First-principles data

compound & symmetry & system & theory & remark & result \\
\hline
CuIr₂O₆(100) surface & P4₂/mnm, No. 136 & 4.5 Å slab & SOGGA & doubtful: it includes the strain energy of another functional's geometry & surface energy per unit area 1.65 J m-2 \\
Au₅Zn₂ & C2/c, No. 15 & - & vdW-DF2 & - & electronic DOS in a window of about ±0.4 eV centered on the Fermi energy 0.261 states/eV per atom \\